We ran GFN1-xTB (tight binding) on ordered GaP0.5As0.5 [Pm] ((010)-plane biaxial strain: +1.2%) and found that its energy relative to the unstrained structure is 2.535 meV/atom and its average of the two in-plane principal stresses (tension taken as positive) is 1.469 GPa.